{"compound": "Lu4AuCu2Ga", "space_group": "R-3m", "method": "r²SCAN", "elastic modulus C33 [GPa]": 156.2, "elastic modulus C44 [GPa]": 38.25, "ν (Hill average)": 0.303, "longitudinal acoustic velocity (polycrystalline average) [km/s]": 3.576, "transverse acoustic velocity vT in polycrystalline form [km/s]": 1.901, "Debye temperature (elastic) [K]": 232.1}
{"compound": "ScTi3Bi2P2", "space_group": "P3m1", "method": "PBEsol", "elastic modulus C33 [GPa]": 152.6, "elastic modulus C44 [GPa]": 89.90, "ν (Hill average)": 0.324, "longitudinal acoustic velocity (polycrystalline average) [km/s]": 4.662, "transverse acoustic velocity vT in polycrystalline form [km/s]": 2.379, "Debye temperature (elastic) [K]": 297.1}
{"compound": "Cd4SSe2Te", "space_group": "P4/mmm", "method": "PBEsol", "elastic modulus C33 [GPa]": 114.2, "elastic modulus C44 [GPa]": 25.85, "ν (Hill average)": 0.300, "longitudinal acoustic velocity (polycrystalline average) [km/s]": 3.947, "transverse acoustic velocity vT in polycrystalline form [km/s]": 2.108, "Debye temperature (elastic) [K]": 246.8}
{"compound": "Rb2NaBi", "space_group": "P63/mmc", "system": "lattice parameters set to K2NaBi values", "method": "LDA", "elastic modulus C33 [GPa]": 45.59, "elastic modulus C44 [GPa]": 7.79, "ν (Hill average)": 0.290, "longitudinal acoustic velocity (polycrystalline average) [km/s]": 2.755, "transverse acoustic velocity vT in polycrystalline form [km/s]": 1.498, "Debye temperature (elastic) [K]": 150.5}
{"compound": "Ba6MgAg", "space_group": "I4/mmm", "method": "PBEsol", "elastic modulus C33 [GPa]": 19.96, "elastic modulus C44 [GPa]": 9.73, "ν (Hill average)": 0.224, "longitudinal acoustic velocity (polycrystalline average) [km/s]": 2.378, "transverse acoustic velocity vT in polycrystalline form [km/s]": 1.419, "Debye temperature (elastic) [K]": 129.7}
{"compound": "Ta5Mn4Co", "space_group": "P4/mmm", "method": "r²SCAN", "elastic modulus C33 [GPa]": 444.4, "elastic modulus C44 [GPa]": 99.51, "ν (Hill average)": 0.291, "longitudinal acoustic velocity (polycrystalline average) [km/s]": 5.412, "transverse acoustic velocity vT in polycrystalline form [km/s]": 2.939, "Debye temperature (elastic) [K]": 403.3}
{"compound": "ScCuSO", "space_group": "R3m", "method": "PBEsol", "elastic modulus C33 [GPa]": 313.4, "elastic modulus C44 [GPa]": 2.52, "ν (Hill average)": 0.403}
{"compound": "Al6PAs5", "space_group": "R3", "method": "r²SCAN", "elastic modulus C33 [GPa]": 166.2, "elastic modulus C44 [GPa]": 36.89, "ν (Hill average)": 0.260, "Vickers hardness predicted by an empirical model [GPa]": 6.800, "longitudinal acoustic velocity (polycrystalline average) [km/s]": 6.297, "transverse acoustic velocity vT in polycrystalline form [km/s]": 3.588}
{"compound": "RhRu6", "space_group": "R-3m", "method": "PBEsol", "elastic modulus C33 [GPa]": 680.4, "elastic modulus C44 [GPa]": 180.9, "ν (Hill average)": 0.246, "longitudinal acoustic velocity (polycrystalline average) [km/s]": 6.963, "transverse acoustic velocity vT in polycrystalline form [km/s]": 4.041, "Debye temperature (elastic) [K]": 562.2}
{"compound": "Ru2AgNiAl4", "space_group": "P4mm", "method": "r²SCAN", "elastic modulus C33 [GPa]": 201.0, "elastic modulus C44 [GPa]": 96.04, "ν (Hill average)": 0.274, "longitudinal acoustic velocity (polycrystalline average) [km/s]": 6.170, "transverse acoustic velocity vT in polycrystalline form [km/s]": 3.443, "Debye temperature (elastic) [K]": 477.6}
{"compound": "Li4PtO4", "space_group": "I4/m", "method": "HSE06", "remark": "doubtful: it relaxed to a cell whose proportions differ from the given one's by over 8%", "elastic modulus C33 [GPa]": 123.7, "elastic modulus C44 [GPa]": 34.03, "ν (Hill average)": 0.293}
{"compound": "RbCuC2", "space_group": "P42/mmc", "method": "HSE06", "elastic modulus C33 [GPa]": 17.69, "elastic modulus C44 [GPa]": 3.36, "ν (Hill average)": 0.298}